Calculated properties

According to rev-vdW-DF2//r²SCAN+rVV10, the reaction O-[C3H9Si]* + Cu(dmap)2 → O-Cu(dmap)* + [C3H9Si]dmap (Cu(dmap)2 = bis(1-dimethylamino-2-propoxo)copper) at a full inhibitor layer of (dimethylamino)trimethylsilane (bound by SiMe3(NMe2) + H* → SiC3H9* + C2H7N; 2.8 per nm²), less one molecule per cell, on amorphous SiO₂ surface bearing 4.1 OH groups per nm² (A = 1.45 nm² per cell) (remark: not checked against measurements; an unconfirmed saddle; one patch of a glass that a learned potential made; the slab has a lower form) has an apparent barrier (transition state vs. separated reactants) of 1.26 eV and an activation barrier relative to the adsorbed state of 2.23 eV.

According to rev-vdW-DF2//r²SCAN+rVV10, the reaction Ru(tmm)(CO)3 → Ru(tmm)(CO)2* + CO* (Ru(tmm)(CO)3 = tricarbonyl(trimethylenemethane)ruthenium) at a full inhibitor layer of butanethiol (bound by BuSH → C4H9S* + ½ H2; 5.9 per nm²), less one molecule per cell, on bare (100) face of copper (A = 1.01 nm² per cell) (remark: not checked against measurements; the reference layer relaxed to a lower form) has an apparent barrier (transition state vs. separated reactants) of 1.54 eV, an activation barrier relative to the adsorbed state of 1.86 eV and an increase in TS energy caused by the inhibitor, relative to the uninhibited surface, each at its best site of 2.04 eV.